Simulation summary

Q: What does r²SCAN+rVV10 give for WSTe in C2/m, monoclinic?
A: The mean distance from the W site to its first shell of neighbours is 2.424 Å.